Calculations on rhombohedral In₄GaP₃Sb₂ in R3m (+1.6% biaxial strain parallel to (11-20)) with HSE06 yield a cell volume per atom of 28.8 Å³/atom.